| formula | space group | case | functional | remark | result |
|---|---|---|---|---|---|
| IrInSn | F-43m | (111) surface | r2SCAN | on the In side of (111), nearest to Ir | r2SCAN activation energy for H2 dissociation from the gas phase 0.36 eV; E_TS(H2 dissociation, r²SCAN) 0.36 eV |
| SrRuGe3 | I4mm | (100) surface | r2SCAN | on (100), with the saddle 0.73 eV below the gas | r2SCAN activation energy for H2 dissociation from the gas phase 0 eV |
| (021) zirconium disilicide surface | Cmcm | - | r2SCAN | on (021), next to Si and Zr | r2SCAN activation energy for H2 dissociation from the gas phase 0.26 eV; r2SCAN H2* dissociation barrier 0.34 eV; E_TS(H2 dissociation, r²SCAN) 0.26 eV; E_ads(dissociated H2, adjacent fragments, r2SCAN) -0.07 eV |
| (100) rock-salt cerium monocarbide surface | - | - | r2SCAN | on (100), next to C and Ce | r2SCAN activation energy for H2 dissociation from the gas phase 0.06 eV; r2SCAN H2* dissociation barrier 0.16 eV; E_TS(H2 dissociation, r²SCAN) 0.06 eV |
| Pb6Sc7Hf8N12 | P-31m | (0001) surface | r2SCAN | on (0001), next to Pb | r2SCAN activation energy for H2 dissociation from the gas phase 2.05 eV; E_ads(dissociated H2, adjacent fragments, r2SCAN) 1.82 eV; E_TS(H2 dissociation, r²SCAN) 2.05 eV |
| (001) Os2ZnGa2 surface | I4/mmm | - | r2SCAN | on (001), next to Ga | r2SCAN activation energy for H2 dissociation from the gas phase 0.94 eV; E_TS(H2 dissociation, r²SCAN) 0.94 eV; E_ads(dissociated H2, adjacent fragments, r2SCAN) -0.11 eV |
| (010) Hf4TlGaPbN2 surface | Pmn2_1 | - | r2SCAN | on (010), next to Pb and Tl | r2SCAN activation energy for H2 dissociation from the gas phase 1.35 eV; E_TS(H2 dissociation, r²SCAN) 1.35 eV; E_ads(dissociated H2, adjacent fragments, r2SCAN) 1.02 eV |
| (001) Zr3Ge2AsSeS2 surface | P-4m2 | - | r2SCAN | on (001), next to Se and Zr | r2SCAN activation energy for H2 dissociation from the gas phase 2.01 eV; E_TS(H2 dissociation, r²SCAN) 2.01 eV; E_ads(dissociated H2, adjacent fragments, r2SCAN) 1.74 eV |
| NbPS | Immm | (011) surface | r2SCAN | on (011), next to Nb and S | r2SCAN activation energy for H2 dissociation from the gas phase 0.62 eV; E_TS(H2 dissociation, r²SCAN) 0.62 eV; E_ads(dissociated H2, adjacent fragments, r2SCAN) 0.36 eV |
| Ni3InN | Pm-3m | (100) surface | r2SCAN | on the NiIn side of (100), next to Ni | r2SCAN activation energy for H2 dissociation from the gas phase 0.25 eV; r2SCAN H2* dissociation barrier 0.58 eV; E_TS(H2 dissociation, r²SCAN) 0.25 eV; E_ads(dissociated H2, adjacent fragments, r2SCAN) -0.82 eV |
| (0001) Ba13W10O39 surface | R-3m | - | r2SCAN | on (0001), next to Ba and O | r2SCAN activation energy for H2 dissociation from the gas phase 2.4 eV; E_TS(H2 dissociation, r²SCAN) 2.40 eV |
| (001) ZrRu2Si2 surface | I4/mmm | - | r2SCAN | on (001), next to Si and Zr | r2SCAN activation energy for H2 dissociation from the gas phase 0.07 eV; r2SCAN H2* dissociation barrier 0.35 eV; E_TS(H2 dissociation, r²SCAN) 0.07 eV; E_ads(dissociated H2, adjacent fragments, r2SCAN) -0.16 eV |
| (101) copper indium sulfide surface | C222 | - | r2SCAN | on (101), next to In and S | r2SCAN activation energy for H2 dissociation from the gas phase 0.75 eV; r2SCAN H2* dissociation barrier 0.81 eV; E_TS(H2 dissociation, r²SCAN) 0.75 eV; E_ads(dissociated H2, adjacent fragments, r2SCAN) 0.59 eV |
| (001) Ta9TlGaTe4 surface | P4/mmm | - | r2SCAN | on (001), next to Ta and Tl | r2SCAN activation energy for H2 dissociation from the gas phase 1.21 eV; E_TS(H2 dissociation, r²SCAN) 1.21 eV; E_ads(dissociated H2, adjacent fragments, r2SCAN) 0.62 eV |
| (0001) Ti4RuSe8 surface | P-3m1 | - | r2SCAN | on (0001), next to Ru | r2SCAN activation energy for H2 dissociation from the gas phase 0.08 eV; r2SCAN H2* dissociation barrier 0.27 eV; E_TS(H2 dissociation, r²SCAN) 0.08 eV; E_ads(dissociated H2, adjacent fragments, r2SCAN) -0.17 eV |
| LiIrGa2 | Fm-3m | (111) surface | r2SCAN | on (111), nearest to Li | r2SCAN activation energy for H2 dissociation from the gas phase 0.63 eV; r2SCAN H2* dissociation barrier 0.72 eV; E_TS(H2 dissociation, r²SCAN) 0.63 eV |
| YMg4Cu | Cmmm | (110) surface | r2SCAN | on (110), nearest to Mg | r2SCAN activation energy for H2 dissociation from the gas phase 0.6 eV; E_TS(H2 dissociation, r²SCAN) 0.60 eV |
| Mg3Cu2 | P42/mnm | (101) surface | r2SCAN | on (101), next to Cu | r2SCAN activation energy for H2 dissociation from the gas phase 0.33 eV; E_TS(H2 dissociation, r²SCAN) 0.33 eV; E_ads(dissociated H2, adjacent fragments, r2SCAN) -0.71 eV |
| NiCu11Ge4 | P21/m | (010) surface | r2SCAN | on (010), nearest to Ni | r2SCAN activation energy for H2 dissociation from the gas phase 0.06 eV |
| PbPdO2 | Imma | (011) surface | r2SCAN | on the PdO side of (011), with the saddle 0.18 eV below the gas | r2SCAN activation energy for H2 dissociation from the gas phase 0 eV |
| (10-10) wurtzite mercury sulfide surface | - | - | r2SCAN | on (10−10), nearest to Hg and S | r2SCAN activation energy for H2 dissociation from the gas phase 1.05 eV; E_TS(H2 dissociation, r²SCAN) 1.05 eV |
| (001) NaZr2Ta4Bi2 surface | I4/mmm | - | r2SCAN | on (001), next to Bi and Zr | r2SCAN activation energy for H2 dissociation from the gas phase 1.49 eV; E_TS(H2 dissociation, r²SCAN) 1.49 eV |
| (01-12) Ta2V4O9 surface | P-3c1 | - | r2SCAN | on (01−12), next to O and V | r2SCAN activation energy for H2 dissociation from the gas phase 0.18 eV; r2SCAN H2* dissociation barrier 0.55 eV; E_TS(H2 dissociation, r²SCAN) 0.18 eV; E_ads(dissociated H2, adjacent fragments, r2SCAN) -0.24 eV |
| (0001) Zr4Tl2C2N surface | P-3m1 | - | r2SCAN | on (0001), next to Tl | r2SCAN activation energy for H2 dissociation from the gas phase 1.27 eV; E_TS(H2 dissociation, r²SCAN) 1.27 eV; E_ads(dissociated H2, adjacent fragments, r2SCAN) 0.62 eV |